Computed values

indium zinc oxide (amorphous, 1 In per 5 Zn), Zn atom (bonded to 4 O; 3.03 Å from the defect) at an O vacancy (charge +2; the missing O was bonded to 4 Zn; nearest metals Zn at 1.7 Å, Zn at 2.1 Å, Zn at 2.9 Å, Zn at 2.9 Å and Zn at 3.0 Å) by DFT-r2SCAN (remark: such values missed their lab check; a learned potential made the glass) -> C_Q(⁶⁷Zn) -13.6 MHz, asymmetry parameter η of the electric field gradient tensor 0.85
a-InGaZnO (In:Ga:Zn = 2:1:2), Zn atom (bonded to 4 O; 3.76 Å from the defect) at an O vacancy (charge 0; the missing O was bonded to 2 Ga and 1 Zn; nearest metals Ga at 1.4 Å, Ga at 1.7 Å, Zn at 2.0 Å, Zn at 3.0 Å and In at 3.2 Å) by LAK on r2SCAN geometries (remark: such values missed their lab check; a learned potential made the glass) -> C_Q(⁶⁷Zn) -21.8 MHz
a-InGaZnO (In:Ga:Zn = 1:3:6), Zn atom (bonded to 4 O at 1.89 to 2.04 Å), defect-free, quenched sample 2 by HSE06 on r2SCAN geometries (remark: such values missed their lab check; a learned potential made the glass) -> C_Q(⁶⁷Zn) 18.6 MHz
InGaZnO4 with an amorphous structure, Zn atom (bonded to 4 O; 2.95 Å from the defect) at an O vacancy (charge +2; the missing O was bonded to 1 In, 1 Ga and 1 Zn; nearest metals In at 2.1 Å, Zn at 2.2 Å, Ga at 2.4 Å, Zn at 2.9 Å and Zn at 3.0 Å) by LAK on r2SCAN geometries (remark: such values missed their lab check; a learned potential made the glass) -> C_Q(⁶⁷Zn) 23.3 MHz
indium zinc oxide (amorphous, 1 In per 2 Zn), Zn atom (neighbours O at 2.04, 2.07, 2.23, 2.29 and 2.39 Å; H at 1.71 Å; nearest metal Zn at 2.74 Å; 1.71 Å from the defect) at an O vacancy holding two H (charge 0; as two H on metals; the missing O was bonded to 2 In and 2 Zn; nearest metals Zn at 1.9 Å, In at 2.1 Å, In at 2.2 Å, Zn at 3.0 Å and Zn at 3.3 Å) by DFT-r2SCAN (remark: such values missed their lab check; a learned potential made the glass) -> C_Q(⁶⁷Zn) -15.6 MHz, asymmetry parameter η of the electric field gradient tensor 0.84
a-InGaZnO (In:Ga:Zn = 1:3:2), Zn atom (bonded to 4 O at 1.93 to 2.05 Å) (the higher in coupling of 2 such), defect-free, quenched sample 2 by LAK on r2SCAN geometries (remark: such values missed their lab check; a learned potential made the glass) -> C_Q(⁶⁷Zn) 26.0 MHz
a-InGaZnO (In:Ga:Zn = 4:2:3), Zn atom (bonded to 4 O at 1.92 to 2.10 Å), defect-free, quenched sample 2 by LAK on r2SCAN geometries (remark: such values missed their lab check; a learned potential made the glass) -> C_Q(⁶⁷Zn) 28.1 MHz
gallium zinc oxide (amorphous, 1 Ga per 5 Zn), Zn atom (with a share of the trapped electrons; neighbours O at 2.02, 2.06 and 2.17 Å; nearest metal Zn at 2.51 Å; 3.29 Å from the defect) at an O vacancy holding one H (charge -1; as H on metal; the missing O was bonded to 4 Zn; nearest metals Zn at 1.8 Å, Zn at 1.8 Å, Zn at 2.2 Å, Zn at 2.7 Å and Zn at 3.3 Å) by HSE06 on r2SCAN geometries (remark: such values missed their lab check; a learned potential made the glass; metals trap two of the electrons, and in HSE06 such forms are almost never as stable as charge +1; the sign means little, as η is near 1) -> C_Q(⁶⁷Zn) 20.2 MHz, asymmetry parameter η of the electric field gradient tensor 0.91
a-InGaZnO (In:Ga:Zn = 1:1:4), Zn atom (bonded to 4 O; 2.64 Å from the defect) at interstitial H (charge +1; as a hydroxyl; nearest metals Zn at 2.3 Å, Zn at 2.4 Å, Zn at 2.4 Å, In at 2.5 Å and Zn at 2.6 Å) by DFT-r2SCAN (remark: such values missed their lab check; a learned potential made the glass; includes a lasting rearrangement of the glass) -> C_Q(⁶⁷Zn) 27.2 MHz, asymmetry parameter η of the electric field gradient tensor 0.72
a-InGaZnO (In:Ga:Zn = 1:2:1), Zn atom (bonded to 4 O; 3.78 Å from the defect) at an O vacancy (charge 0; the missing O was bonded to 1 In, 2 Ga and 1 Zn; nearest metals Ga at 1.6 Å, In at 1.7 Å, Ga at 2.1 Å, Zn at 2.5 Å and Zn at 3.6 Å) by HSE06 on r2SCAN geometries (remark: such values missed their lab check; a learned potential made the glass) -> C_Q(⁶⁷Zn) -23.6 MHz
a-InGaZnO (In:Ga:Zn = 1:1:2), Zn atom (bonded to 4 O; 3.95 Å from the defect) at interstitial H (charge +1; as a hydroxyl; nearest metals Zn at 2.6 Å, In at 2.6 Å, In at 2.8 Å, Zn at 2.8 Å and Ga at 3.0 Å) by HSE06 on r2SCAN geometries (remark: such values missed their lab check; a learned potential made the glass) -> C_Q(⁶⁷Zn) -9.3 MHz
a-InGaZnO (In:Ga:Zn = 2:2:1), Zn atom (bonded to 4 O; 3.82 Å from the defect) at interstitial H (charge -1; as a hydroxyl; nearest metals Zn at 2.2 Å, In at 2.5 Å, In at 2.6 Å, Ga at 2.7 Å and Zn at 2.7 Å) by DFT-r2SCAN (remark: such values missed their lab check; a learned potential made the glass; metals trap two of the electrons, and in HSE06 such forms are almost never as stable as charge +1; includes a lasting rearrangement of the glass) -> C_Q(⁶⁷Zn) -20.4 MHz, asymmetry parameter η of the electric field gradient tensor 0.26
a-InGaZnO (In:Ga:Zn = 5:1:6), Zn atom (bonded to 5 O at 1.98 to 2.43 Å), defect-free, quenched sample 4 by r2SCAN with semicore states (remark: such values missed their lab check; a learned potential made the glass) -> C_Q(⁶⁷Zn) 26.2 MHz
amorphous In-Zn oxide (In:Zn = 1:1), Zn atom (bonded to 4 O at 1.90 to 2.01 Å), defect-free, quenched sample 4 by HSE06 on r2SCAN geometries (remark: such values missed their lab check; a learned potential made the glass) -> C_Q(⁶⁷Zn) 25.3 MHz
indium zinc oxide (amorphous, 1 In per 3 Zn), Zn atom (bonded to 4 O at 1.97 to 2.06 Å), defect-free, quenched sample 3 by r2SCAN with semicore states (remark: such values missed their lab check; a learned potential made the glass; the sign means little, as η is near 1) -> C_Q(⁶⁷Zn) 19.3 MHz
gallium zinc oxide (amorphous, 2 Ga per 1 Zn), Zn atom (bonded to 4 O; 3.37 Å from the defect) at an O vacancy (charge +2; the missing O was bonded to 3 Ga; nearest metals Ga at 2.2 Å, Ga at 2.2 Å, Ga at 2.8 Å, Ga at 3.3 Å and Zn at 3.4 Å) by HSE06 on r2SCAN geometries (remark: such values missed their lab check; a learned potential made the glass; includes a lasting rearrangement of the glass) -> C_Q(⁶⁷Zn) -14.9 MHz
amorphous In-Ga-Zn oxide (In:Ga:Zn = 3:1:2), Zn atom (bonded to 4 O; 3.55 Å from the defect) at an O vacancy (charge +2; the missing O was bonded to 2 In and 1 Ga; nearest metals In at 2.3 Å, In at 2.4 Å, Ga at 2.6 Å, Zn at 3.4 Å and Ga at 3.5 Å) by HSE06 on r2SCAN geometries (remark: such values missed their lab check; a learned potential made the glass; the sign means little, as η is near 1) -> C_Q(⁶⁷Zn) -11.8 MHz